Calculated properties

Q: What does HSE06 hybrid DFT give for AgFeCr2O8 in P-3m1?
A: The magnitude of the largest Fe magnetic moment within atomic spheres is 4.05 μ_B.

Task: estimate the r2SCAN meta-GGA result for ScHf3Sn2C2 in P3m1.
Answer: imaginary part of the interband dielectric function at 3 eV 13 and imaginary part of the interband dielectric function at 5 eV 11

Q: What does HSE06 hybrid DFT give for Au1 Br2 Cl1 Rb1 in #139?
A: The theoretical Eg^dir is 0.65 eV, the theoretical band gap with SOC is 0.57 eV and the theoretical SOC-corrected minimum direct gap is 0.62 eV.

Task: estimate the r2SCAN+rVV10 result for C10H14N2O4S in #2.
Answer: bulk modulus K 10 GPa

Task: estimate the r2SCAN shifted to the HSE06 gap result for Li2ZnGeO4 in Pc.
Answer: refractive index n (λ → ∞) 1.72, ε_inf 2.95, index of refraction at 589 nm 1.74, double refraction at long wavelengths 0.011, birefringence at 589 nm 0.012 and reciprocal dispersive power 46

Q: What does r2SCAN meta-GGA give for SrIrSiN in P4/nmm?
A: The bare intraband plasma frequency ħω_p is 2.23 eV, the minimum unscreened plasma energy over polarizations is 0.91 eV, the lowest bulk plasmon energy is 16.18 eV, the absorptance averaged over the solar spectrum in the opaque limit is 61 %, the visible light transmission (VLT) through a 10 nm film is 45 % and the width of the photon-energy range with hyperbolic dispersion is 0.00 eV.

Task: estimate the r2SCAN meta-GGA result for Au3 Ca2 Ga4 Sb1 in #115.
Answer: real part of the relative permittivity at 633 nm -6.4 and imaginary relative permittivity (2nk) at 633 nm 19

Q: What does r2SCAN+rVV10 give for Ba3PtAs4 in Immm?
A: The average volume of barium atoms by Bader partitioning is 29.1 Å3, the average volume of platinum atoms by Bader partitioning is 28.6 Å3 and the average volume of arsenic atoms by Bader partitioning is 30.8 Å3.

Task: estimate the r2SCAN meta-GGA result for W3B in Cmcm.
Answer: single-crystal elastic constant C11 502 GPa, single-crystal elastic constant C12 247 GPa, single-crystal elastic constant C13 227 GPa, single-crystal elastic constant C22 465 GPa, single-crystal elastic constant C23 306 GPa and single-crystal elastic constant C33 471 GPa

Task: estimate the r2SCAN meta-GGA result for Mn1 Pt12 Y3 in #123.
Answer: shortest Mn–Pt distance 2.75 angstrom, nearest-neighbour spacing d(Pt–Pt) 2.75 angstrom and shortest Y–Pt distance 2.87 angstrom

Q: What does r2SCAN meta-GGA give for ordered BaZn2In0.5Ga1.5 in #115?
A: The shear elastic modulus is 33.6 GPa, the modulus of elasticity is 82.8 GPa, the Poisson ratio (ν) is 0.23, the density is 6.27 g/cm^3, the bulk modulus B is 51.3 GPa and the A^U is 0.36.

Task: estimate the HSE06 hybrid DFT result for C32H28Cl2CuN4 in #2.
Answer: theoretical electronic band gap 3.04 eV

Q: What does r2SCAN+rVV10 give for La1 Pr2 Te6 Tl3 in #12?
A: The electron effective mass m* is 0.63 m_e.

Task: estimate the r2SCAN+rVV10 result for As3 La1 S6 in #11.
Answer: S 3p orbital occupancy per atom 4.5 and S 3p-band center vs. VBM (occupied states) -2.68 eV

Q: What does r2SCAN meta-GGA give for Ba3 Ga1 In3 in #12?
A: The average volume of barium atoms by Bader partitioning is 33.0 Å3, the average volume of indium atoms by Bader partitioning is 42.2 Å3 and the average volume of gallium atoms by Bader partitioning is 28.9 Å3.

Task: estimate the r2SCAN+rVV10 shifted to the HSE06 gap result for Cs6 Ga1 Sb3 in #11.
Answer: refractive index n (λ → ∞) 2.72, ε_inf 7.41, index of refraction at 589 nm 3.22, double refraction at long wavelengths 0.422, birefringence at 589 nm 0.739 and threshold energy for direct absorption of 1 per micrometer 1.48 eV

Task: estimate the r2SCAN meta-GGA result for Ir4 Sn6 Sr1 in #121.
Answer: shortest Ir–Sn distance 2.60 angstrom and shortest Sr–Ir distance 3.29 angstrom

Q: What does r2SCAN meta-GGA give for Hg1 K3 Pb4 in #59?
A: The plasma energy is 2.35 eV, the RMS Fermi velocity is 5.23 ×10⁵ m/s, the product of resistivity and mean free path is 49.1 ×10⁻¹⁶ Ω m², the lowest Drude plasma frequency is 0.96 eV, the largest principal plasma frequency is 3.04 eV and the ρ × λ (best axis) is 34.6 ×10⁻¹⁶ Ω m².

Task: estimate the r2SCAN+rVV10 result for La2InSb in Cmcm.
Answer: optical absorption per unit volume of a small spherical particle in water between 400 and 700 nm 15 μm²/μm³ and optical absorption per unit volume of a small spherical particle in water between 700 and 1350 nm 5.3 μm²/μm³

Task: estimate the r2SCAN meta-GGA result for Cu1 Zn11 Zr1 in #12.
Answer: theoretical electronic band gap 0.00 eV

Task: estimate the r2SCAN meta-GGA result for Ba2 Cu1 Pd2 in #71.
Answer: bulk modulus K 48 GPa

Q: What does r2SCAN + SOC give for PdF2 (palladium difluoride) in #152?
A: The VB spin splitting is 6 meV, the valence-band spin-splitting coefficient α is 0.07 eV Å and the conduction-band spin splitting is 4 meV.

Task: estimate the r2SCAN meta-GGA result for Eu1 Ni2 P4 in #70.
Answer: plasma energy 2.32 eV, RMS Fermi velocity 2.86 ×10⁵ m/s, product of resistivity and mean free path 27.7 ×10⁻¹⁶ Ω m², lowest Drude plasma frequency 1.90 eV, largest principal plasma frequency 2.72 eV and ρ × λ (best axis) 20.2 ×10⁻¹⁶ Ω m²

Q: What does r2SCAN meta-GGA give for B1 H1 O3 Sr1 in #14?
A: The formation enthalpy is -2.55 eV per atom.